orthorhombic AmPN3 (C2221, orthorhombic); r2SCAN meta-GGA; ⟨q_Bader⟩(Am) 2.13 e; ⟨q_Bader⟩(P) 3.57 e; ⟨q_Bader⟩(N) -1.90 e
orthorhombic manganese aluminum germanide (Pnma, orthorhombic); r2SCAN meta-GGA; ⟨q_Bader⟩(Mn) 0.04 e; ⟨q_Bader⟩(Al) 0.95 e; ⟨q_Bader⟩(Ge) -0.99 e